DFT results

Within r²SCAN, an O atom (bonded to 3 In and 1 Zn; 2.73 Å from the defect) at an O vacancy (charge 0; the missing O was bonded to 3 In; nearest metals In at 1.7 Å, In at 1.8 Å, In at 2.1 Å, Zn at 3.1 Å and In at 3.2 Å) in non-crystalline InGaZnO4 (remark: such values missed their lab check; a learned potential made the glass) is found to have a C_Q(¹⁷O) of -2.05 MHz and a quadrupolar asymmetry parameter ηQ of 0.43.